{"formula": "H interstitial in low-density amorphous InGaZnO4 (5.53 g/cm³)", "case": "simulation cell of 168 atoms, sample ID 2", "xc": "r²SCAN + transition-state theory", "remark": "a learned potential made the glass; the activation energy is too high, to judge by measurements", "Arrhenius pre-exponential of the diffusivity as log10(D_0 in cm²/s), q = +1, T = 100–400 °C": -2.5}